compound; space group; system; functional; result
GePdPt3Si; Pmma; -; PBE; "density 14.21 g/cm^3; mean distance to the closest neighbouring atom 2.519 Å; length of lattice vector a 5.645 Å; lattice parameter b 3.850 Å; lattice parameter c 8.521 Å; mean distance between the Pt site and its first-shell neighbors 2.801 Å"
HgMgSeTe; Pmm2; -; PBEsol; "density 5.855 g/cm^3; mean distance to the closest neighbouring atom 2.661 Å; length of lattice vector a 4.448 Å; lattice parameter b 4.475 Å; lattice parameter c 6.148 Å; average nearest-neighbor distance at the 4-coordinate Hg site 2.744 Å"
Ge6SSe5; C2/m; -; PBE; "density 5.360 g/cm^3; mean distance to the closest neighbouring atom 2.781 Å; length of lattice vector a 6.891 Å; lattice parameter b 11.94 Å; lattice parameter c 6.891 Å; lattice angle β of the conventional cell 109.5 deg"
Pb2SeSn2Te3; Pm; -; rev-vdW-DF2; "density 7.189 g/cm^3; mean distance to the closest neighbouring atom 2.958 Å; length of lattice vector a 4.636 Å; lattice parameter b 4.504 Å; lattice parameter c 12.32 Å; lattice angle β of the conventional cell 90.36 deg"
Pb3Se9Ti2Zr; P-3m1; -; PBE; "density 6.098 g/cm^3; mean distance to the closest neighbouring atom 2.643 Å; length of lattice vector a 7.218 Å; lattice parameter c 9.170 Å; average nearest-neighbor distance at the 2-coordinate Se site 2.592 Å"
Sn4SSeTe2; C2/m; -; LDA; "density 6.474 g/cm^3; mean distance to the closest neighbouring atom 2.939 Å; length of lattice vector a 13.98 Å; lattice parameter b 4.255 Å; lattice parameter c 7.365 Å; lattice angle β of the conventional cell 100.1 deg"
CoO2Zn; R-3m; started as C2/m; PBE; "density 6.584 g/cm^3; mean distance to the closest neighbouring atom 2.145 Å; length of lattice vector a 2.989 Å; lattice parameter c 15.29 Å; minimum nearest-neighbour distance for Co 2.145 Å"
SSeZr; P3m1; -; PBE+D3(BJ); "density 4.773 g/cm^3; mean distance to the closest neighbouring atom 2.622 Å; length of lattice vector a 3.692 Å; lattice parameter c 11.92 Å; average nearest-neighbor distance at the 6-coordinate Zr site 2.622 Å"